Task: estimate the transition-state theory on HSE06-D3(BJ)//r2SCAN+rVV10 result for the reaction Cl* + SiMe3(NMe2) → NMe2* + SiMe3Cl (SiMe3(NMe2) = (dimethylamino)trimethylsilane) on 2×1-reconstructed Si(100) with both atoms of each dimer terminated by one Cl apiece (at a gas pressure of 10 Pa, in a 1.18 nm² simulation cell) (remark: r2SCAN+rVV10 missed its lab check on sticking probabilities; a higher saddle may lie on the way).
Answer: log10(r_net / s⁻¹) per site at 150 °C, competing reactions neglected -21.7, log10(r_net / s⁻¹) per site at 250 °C, competing reactions neglected -18.3, log10(r_net / s⁻¹) per site at 350 °C, competing reactions neglected -16.0 and log10(r_net / s⁻¹) per site at 450 °C, competing reactions neglected -14.3

Q: What does r2SCAN+rVV10 give for a Ga atom (bonded to 3 Cl, and to N of the surface) of intact adsorbed GaCl3 on β-Si3N4(0001) with 6.0 NH2 and 6.0 NH per nm² (coverage 0.67 per nm²)?
A: The shortest Ga–Cl bond length is 2.16 Å, the longest Ga–Cl bond length is 2.17 Å, the d(Ga–N_surf) is 1.97 Å and the height h above the top non-H atom of the adsorbate-free slab is 1.9 Å.

Q: What does harmonic transition-state theory on RPBE//rev-vdW-DF2 give for the reaction AlH2(N(CH3)2)* → AlH(N(CH3)2)* + H* on Al-terminated θ-CuAl2(001)?
A: The 200 °C forward rate constant, log10(k/s⁻¹) is 5.1, the 300 °C forward rate constant, log10(k/s⁻¹) is 6.5, the 400 °C forward rate constant, log10(k/s⁻¹) is 7.4, the log10 kb (s⁻¹ per site, unit coverages) at 300 °C is 7.4 and the log10 γ at 300 °C, γ = reaction probability per gas-surface collision is -0.2.

Task: estimate the transition-state theory on r2SCAN+rVV10 result for MoCl5 adsorbed on a full inhibitor layer of dichlorodimethylsilane (bound by SiMe2Cl2 + H* → SiC2H6Cl* + HCl; 2.8 per nm²) on a-SiO₂ with a surface OH coverage of 4.1 per nm² (at a gas pressure of 10 Pa, in a 1.45 nm² simulation cell) (remark: not checked against measurements; one patch of a glass that a learned potential made; the slab has a lower form; with estimated vibrations).
Answer: log10 of the equilibrium fractional coverage by the intact molecule at 400 °C, ignoring reactions -9.7

Task: estimate the PBEsol ΔSCF on r2SCAN+rVV10 geometries result for an N atom (in C8H20N2Si; bonded to 2 C and Si) of reacted SiH2(NEt2)2 (split into C8H20N2Si (on Ru) and 2 × H (on Ru)) on pristine Ru(0001) (at a coverage of 0.63/nm²) (remark: not checked against measurements; other products may be lower).
Answer: core-level N 1s binding-energy shift (relative to N bonded to 2 C and Si in gaseous SiH2(NEt2)2, after adding the adsorbate-free surface's work function) -0.32 eV

Task: estimate the rev-vdW-DF2 result for COH adsorbed on Al/Ni-terminated NiAl(110).
Answer: net charge of the adsorbed species by Bader analysis -1.09 e, work function shift on adsorption at 1 adsorbate per 0.94 nm² -0.17 eV and highest harmonic vibrational frequency of the adsorbate 3544 cm⁻¹

Q: What does r2SCAN on HSE06 geometries give for an Y-site vacancy (V_Y) in C-type yttrium sesquioxide (charge +2, spin 3/2, on the Y site with 6 O at a mean 2.28 Å, about C2 symmetry, nucleus: Y with 6 O at 2.22 to 2.32 Å, 2.29 Å from the atom with the most spin, mean of 2 alike) (remark: the state is in doubt; the ground state is unsure)?
A: The ∫(ρ↑ − ρ↓) dV over the atom's Voronoi cell is -0.011 electrons.

Task: estimate the LDA result for Ti-doped polar orthorhombic Hf₀.₅Zr₀.₅O₂ (Pca2₁) with Ti on 6.25% of cation sites (film constrained in plane to the (001) net of the polar phase, biaxially strained by -2%, own lowest-energy orientation, alloy modeled by one Hf₁₅Zr₁₅Ti₂O₆₄ SQS) (remark: not checked against measurements).
Answer: energy referenced to the polar Pca21 film -22.6 meV per formula unit

Task: estimate the PBEsol on r2SCAN geometries result for an extra Pb atom in amorphous SiO2 (charge 0, mean over cells' lowest sites) (remark: not checked against measurements; a learned potential made the glass).
Answer: incorporation energy with respect to bulk Pb 2.79 eV and formation energy with μ_Pb set to the energy of an isolated Pb atom -0.56 eV

Q: What does a mean-field microkinetic model on r2SCAN+rVV10//rev-vdW-DF2 (worse than guessing on published processes) give for the Ti(N(CH₃)₂)4/Si₂H₆ thermal ALD process for TiSi₂ on Si-terminated TiSi₂(111) (C54 phase) (doses: 10 Pa for 2 s then 100 Pa for 10 s, with 5 s purges) (remark: this model missed its lab check; growth from the precursor alone may be false; the model has no sink for the precursor's carbon, so any that stays limits growth; saturation is unsure, as dense layers rebuild the surface; no growth of TiSi2, with solid SiC favoured; that may be false, as this functional puts deposition too far uphill; the precursor alone deposits more if its residues can form a compound)?
A: The net number of Si atoms deposited per unit area per cycle at 300 °C is 0.00 atoms/nm², the net number of Ti atoms deposited per unit area per cycle at 300 °C is 0.00 atoms/nm², the net number of Si atoms deposited per unit area per cycle at 400 °C is 0.00 atoms/nm² and the net number of Ti atoms deposited per unit area per cycle at 400 °C is 0.00 atoms/nm².

Q: What does PBEsol on rescaled r2SCAN geometries give for cleavage on the (111) plane of TaC (Fm-3m) (cut between atomic planes 1.29 Å apart, with C outermost on one side and Ta on the other) (remark: not checked against measurements)?
A: The ideal work of separation to form two surfaces relaxed with (1×1) periodicity is 9.13 J/m^2, the ideal work of separation W_sep to create two unrelaxed surfaces is 10.37 J/m^2 and the maximum traction under rigid separation (estimated at the r2SCAN peak-traction opening) is 71.4 GPa.

Task: estimate the RPA on r2SCAN's orbitals result for an extra Cu atom in densified amorphous SiO₂ (charge state +1, averaged over cells) (remark: not checked against measurements; the glass is a bond-switching model; from 1 of 2 cells).
Answer: shift relative to r2SCAN in the migration barrier over 10 Å from the lowest site -0.10 eV

Q: What does ωB97M-V//ωB97X-D3(BJ) give for the gas-phase dissociative ionization e⁻ + mmp → CH3OCH2C(O)CH3⁺ + CH3 + 2 e⁻ (parent molecule: 1-methoxy-2-methyl-2-propoxyl radical) (remark: not checked against measurements)?
A: The 0 K thermochemical threshold energy is 9.18 eV.

Q: What does rev-vdW-DF2 give for the cyclo[CCHCHCHCHCH] ring on Si-terminated MoSi₂(112) (tetragonal phase) (remark: this method missed its lab check)?
A: The formation energy relative to CH₄(g) and H₂(g) is 5.70 eV.

Task: estimate the HSE06-D3(BJ)//r2SCAN+rVV10 result for the reaction O-H* + Ru(EtCp)2 → O-Ru(EtCp)* + EtCpH (Ru(EtCp)2 = bis(ethylcyclopentadienyl)ruthenium) at a full inhibitor layer of acetylacetone (enol) (bound by Hacac + OH* → C5H7O2* + H2O; 3.3 per nm²) on a-HfO₂ with a surface OH coverage of 6.7 per nm² (slab cell with a surface area of 1.19 nm²) (remark: not checked against measurements; a higher saddle may lie on the way; a surface atom is drawn up, over an unknown barrier; an unconfirmed saddle; crowded by its periodic images; one patch of a glass that a learned potential made).
Answer: activation barrier relative to the adsorbed state 4.72 eV

Q: What does r2SCAN-D4//rev-vdW-DF2 give for the sublimation 1/2 Al2(tBu)4(CH5N2)2(s) → AlC9H23N2(g) (CH5N2 has SMILES C[N-]N) (molecular solid, space group P21/c, 2 f.u. per primitive cell, ordered approximation to the disordered crystal) (remark: the same calculation in rev-vdW-DF2 missed its lab check on differences between like compounds)?
A: The magnitude of the static lattice energy (vibrations neglected) is 160.8 kJ/mol and the ΔH_subl at 298 K (est., static energy less 2RT) is 155.8 kJ/mol.

Task: estimate the B3LYP-D4/C-PCM with no outer waters result for [Co(NH₃)(OH)(H₂O)₄]+ (solvent: water) (S = 3/2 state in an octahedral environment) (remark: a structure keeps a stray imaginary mode).
Answer: r(O–H) for the most positive H 0.971 Å, ZPE correction 384.9 kJ/mol and coordination number of Co 6

Q: What does rev-vdW-DF2 give for NH adlayer on Si-terminated Mo₅Si₃(110) (lateral cell area: 1.01 nm²) (remark: the surface itself rearranges; at best metastable in rev-vdW-DF2; lies above a mixture of thinner and denser layers in rev-vdW-DF2)?
A: The Φ(θ = 17.9 nm⁻²) is 4.31 eV and the average net Bader charge on each adsorbate at 17.9 nm^-2 is -1.32 e.

Q: What does ωB97M-V//ωB97X-D3(BJ) give for the gas-phase dissociation SH(NEt2)⁻ (in loosely held pieces) → S(NEt2)⁻ + H (remark: not checked against measurements)?
A: The dissociation energy D_0 is 1.85 eV.

Q: What does PBEsol ΔSCF on r2SCAN+rVV10 geometries give for an Al atom (bonded to 3 Cl, and to 3 N of the surface) of intact adsorbed AlCl3 on AlN(0001) with 0.75 ML NH₂ and 0.25 ML NH₃ together capping every top Al atom (at a coverage of 1.00/nm²) (remark: its lab check passed, but had no case like this; the slab has an unscreened polarization field; the slab's own field lowers the top's lines by roughly 0.55 eV against the substrate's; its calibration, in a metal, may not carry over)?
A: The Al 2p3/2 core-electron binding energy (CEBE) from the adsorbate-free substrate's vacuum level on a scale anchored to one measured line is 77.39 eV.

Q: What does LAK on r2SCAN geometries give for an In atom (bonded to 5 O at 2.08 to 2.16 Å) in amorphous In-Ga-Zn-O (In:Ga:Zn = 2:1:2) (quenched sample no. 2, free of defects) (remark: such values missed their lab check, which had only other elements; a learned potential made the glass)?
A: The ¹¹⁵In NQCC (C_Q) is 103 MHz.

Task: estimate the r2SCAN+rVV10 result for zinc-blende Al₀.₆₇Sc₀.₃₃N doped with 18.8% Zn on the cation sublattice and compensated by 6.25% vacancies on the N sublattice (zero pressure, one Al₂₃Sc₁₆Zn₉N₄₅ SQS) (remark: not checked against measurements).
Answer: total energy difference with respect to the wurtzite phase 122.2 meV per formula unit

Task: estimate the r2SCAN+rVV10 result for the reaction Si-O + HCl → Si-Cl + H-O of one molecule with one Si-O bond in a-SiO₂ with OH:Si = 1:6 (Si₃₆O₇₅H₆ cell) (before reaction, molecule adjacent to a single bond of length 1.64 Å selected for low TS energy, target Si bound to 4 O, departing O bound to 2 Si with a bond angle of 125°) (remark: the glass is a bond-switching model).
Answer: Si–O distance (attacked atom to leaving atom) 1.64 Å, internuclear distance r between the attacked silicon and the chlorine of the attacking molecule 3.57 Å, internuclear distance r from the transferred H to the Cl of the attacking molecule 1.29 Å and d(O_leaving–H_transferred) 4.00 Å

Task: estimate the HSE06 on r2SCAN geometries result for a Zn atom (bonded to 4 O; to 5 O without the defect; 2.27 Å from the defect) at an O vacancy (charge 0; the missing O was bonded to 2 In, 1 Ga and 1 Zn; nearest metals Ga at 1.6 Å, In at 1.8 Å, Zn at 2.3 Å, In at 2.7 Å and In at 3.5 Å) in amorphous In-Ga-Zn-O (In:Ga:Zn = 5:1:6) (remark: such values missed their lab check; a learned potential made the glass).
Answer: ⁶⁷Zn quadrupole coupling C_Q (eQV_zz/h) 42.2 MHz